DFT results

## Ge4Pd5Pt3Si4 in No. 6
DFT (r2SCAN) results
remark: doubtful: it includes the strain energy of another functional's geometry
formation energy referenced to the Pm phases of Pt2GeSi and Pd2GeSi: -15.46 meV atom⁻¹